Simulation summary

HSE12 gives GaAl2B2P5 in Imm2 a calculated direct gap Eg,dir of 1.462 eV.

LDA gives triclinic CaLaZnNbO6 in P1 a calculated direct gap Eg,dir of 3.109 eV.

DD-RSH-CAM predicts that rhombohedral RbBiOTe in R3m has a calculated direct gap Eg,dir of 1.931 eV.

r2SCAN-L predicts that Tl2Te in P-3m1 has a calculated direct gap Eg,dir of 1.051 eV.

HSE06 gives monoclinic KRbLaYTe4 in P2/m ((001)-plane biaxial strain: -0.8%) a calculated direct gap Eg,dir of 2.073 eV, an E_strained − E_unstrained of 0.868 meV/atom and a mean in-plane stress σ∥ (positive = tensile) of -0.455 GPa.

HSE06 gives triclinic Ag2HgGeS2TeSe in P1 (using the Ag2HgSnS2TeSe cell parameters) a calculated direct gap Eg,dir of 0.681 eV.

HSE06+D3 predicts that rhombohedral diyttrium triselenide (Y2Se3) in R-3m (using the Sc2Se3 cell parameters) has a calculated direct gap Eg,dir of 2.523 eV.

r2SCAN-L predicts that rhombohedral lithium orthotellurate (Li6TeO6) in R-3 has a calculated direct gap Eg,dir of 3.979 eV.

HSE06 predicts that tetragonal Rb2SeCl4I2 in I4/m has a calculated direct gap Eg,dir of 2.492 eV.

PBE0-1/3 predicts that InAl2NP2 in Imm2 has a calculated direct gap Eg,dir of 2.969 eV.

GAM gives tetragonal ScCuSe2 in P-421m (using the ScCuS2 cell parameters) a calculated direct gap Eg,dir of 0.714 eV.

CAM-B3LYP gives hexagonal SiGe in P-6m2 a calculated direct gap Eg,dir of 3.752 eV.

M06-SX predicts that rhombohedral MgSn2WO6 in R3 has a calculated direct gap Eg,dir of 3.383 eV.

GW (G0W0@r2SCAN) predicts that tetragonal AgCdAsS4 in I-4 has a calculated direct gap Eg,dir of 2.716 eV.

HISS+SOC gives chalcopyrite CuGaTe2 in I-42d (+1% uniaxial strain along [100]) a calculated direct gap Eg,dir of 1.531 eV, an E_strained − E_unstrained of 0.442 meV/atom and a uniaxial tensile stress (negative in compression) of 0.521 GPa. Experiment gives CuGaTe2 (I-42d) a band gap of 1.24 eV (300 K, p-type).

rev-vdW-DF2 predicts that Cd6Te5Se in Cm (+0.75% biaxial strain in the (010) plane) has a calculated direct gap Eg,dir of 0.288 eV.